{"formula": "ordered InP0.5Sb0.5", "sg": "R3m", "xc": "PET-OMAD-S+D3(BJ) (machine-learned potential)", "remark": "without LO-TO splitting", "highest-frequency Γ mode without LO–TO splitting [cm^-1]": 317}